We ran rVV10 on In2Sb2SeSTe4 (#10) and found that its formation enthalpy is -0.25 eV per atom.
When Mg3GeTe4 (#121) is calculated with SevenNet-0 (machine-learned potential), the formation enthalpy is -0.64 eV per atom.